Na6GeS (P-6m2) | PBE | density of states within about 0.2 eV of the Fermi energy: 0.277 states/eV per atom
epsilon-Hf3N2, +1% uniaxial strain along [0001] | PW91 | density of states within about 0.2 eV of the Fermi energy: 0.323 states/eV per atom
Pt6GeSi2 (P-62m), +2% biaxial strain in the (0001) plane | r2SCAN | density of states within about 0.2 eV of the Fermi energy: 0.193 states/eV per atom
titanium aluminide (TiAl) (P4/nmm), +3% uniaxial strain along [110], other dimensions held | LDA | density of states within about 0.2 eV of the Fermi energy: 0.980 states/eV per atom
KYCrO3 (Imm2) | PBE (remark: not the ground state) | density of states within about 0.2 eV of the Fermi energy: 0.408 states/eV per atom | spin polarisation of the electronic states near the Fermi level: 73.61 % | maximum atom-resolved spin moment: 2.721 μ_B
CuSnO2 (P4mm) | rev-vdW-DF2 | density of states within about 0.2 eV of the Fermi energy: 0.402 states/eV per atom | mean Fermi velocity ⟨v_F⟩: 3.423 10⁵ m/s
TiCoPtAl (Pmmm) | r2SCAN | density of states within about 0.2 eV of the Fermi energy: 0.432 states/eV per atom | mean Fermi velocity ⟨v_F⟩: 4.173 10⁵ m/s | spin polarisation of the electronic states near the Fermi level: 65.20 % | maximum atom-resolved spin moment: 1.524 μ_B
Nb2WMo2 (I4/mmm) | LAK | density of states within about 0.2 eV of the Fermi energy: 0.516 states/eV per atom